formula & space group & theory & energy of mixing from CaPdNiP2 and CaPdCoP2 in the I-4m2 structure [meV/atom] & Poisson's ratio (Hill average) & longitudinal speed of sound in a polycrystal [km/s] & transverse speed of sound in a polycrystal [km/s] & elastic Debye temperature [K] \\
\hline
Ca$_{2}$Pd$_{2}$CoNiP$_{4}$ & C222, orthorhombic & PBEsol & -0.386 & 0.290 & 5.987 & 3.254 & 438.2 \\